Calculated properties

crystal; symmetry; case; functional; remark; result
BaZnAl2(11-20) slab; R-3m; t_film = 8.6 Å; PET-MAD-S 1.6 (machine-learned potential); -; surface energy σ 0.70 J/m2
MnFe2Ni(11-20) slab; R-3m; t_film = 7.3 Å; r²SCAN; doubtful; workfunction 4.00 eV